First-principles data

At the DFT-LDA level, L12 TiAl3 (#221) (remark: doubtful: it includes the strain energy of another functional's geometry) shows a ΔE_mix vs. Fm-3m Al and Fm-3m Ti of -408.8 meV atom⁻¹.
According to DFT-LDA, ScAlN2 (#115) ((100) in-plane biaxial strain of +1.5%, no out-of-plane cell relaxation) has a calculated direct gap E_g,dir of 2.814 eV.
According to r2SCAN meta-GGA, fluorite-type AuIn2 ((001) biaxial strain, ε = -1%) has a mean density of states in a window of roughly ±0.2 eV centred on E_F of 0.328 states/eV per atom, a Fermi velocity averaged over the Fermi surface of 11.98 10⁵ m/s and a direction-averaged in-plane stress σ_ip (positive for tension) of -0.697 GPa.
According to DFT (PBEsol), B4 MgSe has a wavenumber of the lowest-lying optical phonon at the Brillouin zone centre (negative if imaginary) of 53.81 1/cm, an average lattice thermal conductivity at room temperature of 16.50 W/m-K, a lattice thermal conductivity κ_⊥ (normal to c) at room temperature of 15.31 W/m-K, a lattice thermal conductivity in the c direction at room temperature of 18.88 W/m-K and an orientation-averaged phonon thermal conductivity at room temperature for isotopically pure material of 17.63 W/m-K.